First-principles data

compound & space group & case & expt. & theory & remark & result \\
\hline
Li2FeScO4 & I-4m2 & - & - & r2SCAN+U, Reuss's bound at 300 K & - & K$_R$ (300 K, r2SCAN+U) 111.3 GPa \\
GdFe$_5$Si$_3$ & P4/mmm, tetragonal & - & - & r2SCAN+rVV10 & - & maximum magnetic moment on an individual atom 7.14 μB; magnetisation μ$_{0M}$ 0.41 T; magnitude of the spin polarization at the Fermi level 23 %; energy change from FM to the most stable non-FM ordering -14 meV per magnetic atom \\
(010) Sr$_4$RhPt surface & C2/c, monoclinic & - & - & r²SCAN & - & ΔE_H* (r2SCAN) -0.564 eV; adsorption energy of CO calculated with the r²SCAN functional -1.37 eV; difference in adsorption energy (H minus CO) at the r2SCAN level 0.81 eV \\
Ba$_3$Sr$_4$O$_7$ & R$\bar{3}$m, rhombohedral & atoms: as cut & - & G₀W₀@r2SCAN & - & calculated G₀W₀ gap 4.69 eV \\
Mn$_{16}$PdCr$_7$O$_{32}$ & P1, triclinic & - & - & HSE & - & atomic volume 10.9 Å^3/atom \\
(110) SrAlTaO$_5$ surface & C2/c, monoclinic & - & - & r²SCAN & - & E$_{surf}$ 1.23 J/m2 \\
FeCo$_4$Al$_3$ & Im$\bar{3}$m, cubic & - & - & r²SCAN & - & E$_{form}$ -0.43 eV per atom \\
LiMgInO$_3$ & Imm2, orthorhombic & - & - & r2SCAN+rVV10 & - & calculated VBM–CBM gap 3.33 eV \\
CuAu-type copper indium selenide & - & - & CuInSe2 (I-42d): formation enthalpy = -200 kJ/mol & r²SCAN & - & E$_{form}$ -0.56 eV per atom \\
Mg$_2$GaAsN$_4$ & Pmn2$_1$, orthorhombic & - & - & a calculation of effective masses (r2SCAN on HSE06's structure, without spin-orbit coupling) & or more & m$_h$* along the heaviest direction 50 m_e \\
Zn$_2$HfO$_4$ & C2/m, monoclinic & - & - & r²SCAN & - & depth of the hole polaron level 1.25 eV; self-trapping energy E$_{ST}$ of a hole 0.291 eV \\
Sc$_{12}$Ni$_6$Al & Im$\bar{3}$, cubic & - & - & r2SCAN+rVV10 & - & ρ 4.25 g/cc; decomposition energy ΔE$_d$ (compound minus competing phases) 24 meV atom⁻¹; cohesion energy 4.76 eV per atom; Fermi-level density of states 0.89 per eV per atom \\
(311) Ga$_8$BiAs$_7$ surface & F$\bar{4}$3m, cubic & - & - & r2SCAN+rVV10 & - & E$_{surf}$ 0.87 J/m2 \\
VCoAl & Cmcm, orthorhombic & - & - & GGA-PBEsol & - & atomic volume 11.9 Å^3/atom \\
TiCo2B4 & Immm & (114) surface, no spin & - & r²SCAN & - & work function φ 4.71 eV \\
(210) Tm$_2$Cu$_2$Hg surface & P4/mbm, tetragonal & - & - & r²SCAN & - & E$_{surf}$ 1.34 J/m2 \\
Bi$_4$Sb$_2$S$_9$ & C2/c, monoclinic & S-site Cl & - & the study of a defect in HSE06 (with r2SCAN+rVV10's lattice and size correction) & - & HSE06 defect acceptor level above the VBM 1.60 eV; deepest defect transition level measured from the nearer of the VBM and CBM (HSE06) 0.39 eV; HSE06 chlorine donor ionization energy 0.39 eV \\
Si$_2$Se & Cmcm, orthorhombic & - & - & r2SCAN+D4 & - & ρ 3.26 g/cc; decomposition energy ΔE$_d$ (compound minus competing phases) 53 meV atom⁻¹ \\
Th$_4$Ge$_3$N$_2$ & C2/m, monoclinic & - & - & r2SCAN+rVV10 & - & E$_{form}$ -1.26 eV per atom \\
Y$_2$Ni$_2$Ga & Immm, orthorhombic & - & - & r²SCAN & - & magnetization M 0.00 μB per atom \\
CaAgBi$_2$ & P4/nmm, tetragonal & - & - & r2SCAN+rVV10 & - & atomic volume 26.7 Å^3/atom \\
CaZn$_3$O$_4$ & Cm, monoclinic & - & - & B3LYP & - & magnetization M 0.00 μB per atom \\
Ba$_6$ZrO$_8$ & Fm$\bar{3}$m, cubic & - & - & r2SCAN+rVV10 & - & E$_{form}$ -3.05 eV per atom \\
CaTi3O7 & Pnma & - & - & the study of doping limits (r2SCAN, against HSE06's band edges) & - & n-type Fermi-level pinning position below the conduction band edge -0.09 eV; Fermi-level limit for hole doping, measured upward from the top of the valence band 1.83 eV \\